Calculated properties

HSE06 run on AlIn5SbAs5 in P1 finished: formation energy from the elements = -0.2 eV atom⁻¹
PBEsol run on K2CaI2Br2 in Cm finished: formation energy from the elements = -1.8 eV atom⁻¹
LDA run on beta-ZrSi in Cmcm (remark: doubtful: it includes the strain energy of another functional's geometry) finished: formation energy from the elements = -1.0 eV atom⁻¹ [observed: ZrSi (B27, Pnma): formation enthalpy -35.3 kcal/mol (298 K)]
r2SCAN run on intermetallic Hf2ZnIn in P4/mmm finished: formation energy from the elements = -0.2 eV atom⁻¹